Q: What does r2SCAN give for a neutral Cr interstitial in TaCr3S8 (tantalum chromium sulfide) (space group R-3m) (supercell size: 24 atoms)?
A: The density of states within about 0.4 eV of the Fermi level is 0.261 states/eV per atom, the spin polarisation near the Fermi level is 78.56 %, the net spin moment of the cell is 20.01 μB and the largest spin moment on one atom is 2.885 μB.

Task: estimate the PBEsol result for Co2V2O7 (cobalt vanadium oxide) (space group C2/m).
Answer: magnetic moment 0.55 μB/atom

Task: estimate the r²SCAN+D3(BJ) result for YScSi (space group I4/mmm).
Answer: density of states within about 0.2 eV of the Fermi level 1.099 states/eV per atom

Q: What does PBEsol give for intermetallic La2Cu3Pd3Al (space group P1)?
A: The volume is 17.6 Å³/atom.